Calculated properties

| Formula | Symmetry | Case | Functional | Remark | Result |
|---|---|---|---|---|---|
| Lu2Ni8ZnAu | P-4m2, #115 | using the Sc2Ni8ZnAu cell parameters | GGA-PBEsol | - | DOS within ~0.4 eV of E_F 0.878 states/eV per atom |
| VWS3Se | P3m1, #156 | at 2 gigapascals | rVV10 | - | DOS within ~0.4 eV of E_F 0.286 states/eV per atom; spin polarization near E_F -33.52 %; highest spin magnetic moment among all atomic sites 0.768 μB |
| ZrNb3Se8 | R-3m | +2.4% biaxial strain in the (0001) plane | vdW-DF-C09 | - | DOS within ~0.4 eV of E_F 0.599 states/eV per atom |
| Ta6W5Nb | Immm, #71 | - | HSE06 | - | DOS within ~0.4 eV of E_F 0.731 states/eV per atom |
| Nb7Co6 | R-3m, #166 | - | r²SCAN+rVV10 | - | DOS within ~0.4 eV of E_F 0.998 states/eV per atom |
| Ti4CoCu8Al3 | P4/mmm | at 4 GPa | r²SCAN | - | DOS within ~0.4 eV of E_F 0.541 states/eV per atom; spin polarization near E_F 3.72 %; highest spin magnetic moment among all atomic sites 1.771 μB |
| Hf5Ge3 | P6_3/mcm, #193 | -1.5% (0001) biaxial strain | v2-sregTM | - | DOS within ~0.4 eV of E_F 0.507 states/eV per atom |
| Ga2In2B2AsSb5 | Pmm2, #25 | at 4.5 gigapascals | LDA | - | DOS within ~0.4 eV of E_F 0.057 states/eV per atom |
| ScTiPbN | P-3m1, #164 | P-3m1-type order, 0% pairs of dissimilar atoms | optB86b-vdW | - | DOS within ~0.4 eV of E_F 0.505 states/eV per atom |
| monoclinic Cr5Te8 | C2/m, #12 | - | AM05 | - | DOS within ~0.4 eV of E_F 0.429 states/eV per atom; spin polarization near E_F 68.04 %; highest spin magnetic moment among all atomic sites 3.232 μB |
| Pt10PbGe | Pmmm, #47 | - | HSE06 | - | DOS within ~0.4 eV of E_F 0.565 states/eV per atom |
| Nb3PtS6Se2 | P3m1, #156 | - | HLE17 | - | DOS within ~0.4 eV of E_F 0.490 states/eV per atom |
| YLu2Sc3Pd6 | Immm, #71 | ε_[001] = +1%, uniaxial | HISS | - | DOS within ~0.4 eV of E_F 0.476 states/eV per atom |
| Ru6Cd5P | Immm, #71 | at 10 gigapascals | r²SCAN | - | DOS within ~0.4 eV of E_F 0.787 states/eV per atom; spin polarization near E_F -19.22 %; highest spin magnetic moment among all atomic sites 1.078 μB |
| Sr2PtAuIn12 | I4/mmm, #139 | - | HSE06 | - | DOS within ~0.4 eV of E_F 0.276 states/eV per atom |
| Sc4SbS2 | Cmcm, #63 | - | r²SCAN+SOC | - | DOS within ~0.4 eV of E_F 0.547 states/eV per atom |
| Ta2Ni12Si7 | P-3, #147 | - | GGA-PBEsol | - | DOS within ~0.4 eV of E_F 0.579 states/eV per atom |
| CoAg4Ni3 | Pm, #6 | - | GGA-PBEsol | doubtful | DOS within ~0.4 eV of E_F 1.096 states/eV per atom; highest spin magnetic moment among all atomic sites 1.795 μB |
| Ti2FePt9 | P4/mmm | - | HSE06 | not the ground state | DOS within ~0.4 eV of E_F 0.338 states/eV per atom; spin polarization near E_F -28.55 %; highest spin magnetic moment among all atomic sites 3.871 μB |
| Mo2NbSnS8 | Amm2, #38 | - | GFN1-xTB (tight binding) | - | DOS within ~0.4 eV of E_F 0.557 states/eV per atom |
| W4Pd5Pt3 | C2 | - | LAK | - | DOS within ~0.4 eV of E_F 0.490 states/eV per atom |
| NbS2 | P-6m2 | +1.5% shear strain between [11-20] and [1-100] | r²SCAN+D3(BJ) | - | DOS within ~0.4 eV of E_F 0.685 states/eV per atom; ΔE vs. the undeformed cell 0.768 meV/atom; σ_shear 0.885 GPa |
| CaLa3Ni2Si2 | P1 | on the lattice of CaLa3Pt2Si2 | r²SCAN+rVV10 | - | DOS within ~0.4 eV of E_F 0.806 states/eV per atom |
| Sc3As2Se | P6_3/mmc, #194 | ε_[0001] = +3%, uniaxial | LAK | - | DOS within ~0.4 eV of E_F 0.330 states/eV per atom |
| Fe2Pt5Zn | I4/mmm, #139 | spin-restricted | HSE06 | - | DOS within ~0.4 eV of E_F 0.503 states/eV per atom |
| FePd9Zn2 | P4/mmm, #123 | - | GGA-PBEsol | - | DOS within ~0.4 eV of E_F 0.873 states/eV per atom; spin polarization near E_F -13.16 %; highest spin magnetic moment among all atomic sites 3.103 μB |
| NbO2 | Pbca, #61 | - | r²SCAN | - | DOS within ~0.4 eV of E_F 0.539 states/eV per atom; relative energy vs. the I41/a polymorph 75.88 meV/atom |
| Ga4N2PAs | P3m1, #156 | P3m1-type order, 30% pairs of dissimilar atoms | GGA-PBEsol | - | DOS within ~0.4 eV of E_F 0.089 states/eV per atom; ΔE relative to the P3m1 ordered structure (40% unlike pairs) -8.712 meV/atom |
| NbWCr4 | Pmma, #51 | - | GGA-PBEsol | - | DOS within ~0.4 eV of E_F 1.242 states/eV per atom |
| Ti5Al3C | P6_3/mcm, #193 | using the Zr5Al3C cell parameters | BEEF-vdW | - | DOS within ~0.4 eV of E_F 1.083 states/eV per atom |
| HfZrTi6Mn4 | I4/mmm, #139 | - | HSE06 | doubtful: the average over energy may be far from the value at the Fermi level itself, and can even change the other way | DOS within ~0.4 eV of E_F 0.606 states/eV per atom |
| Nb4Si2BC | P312, #149 | - | OFR2 | - | DOS within ~0.4 eV of E_F 0.398 states/eV per atom |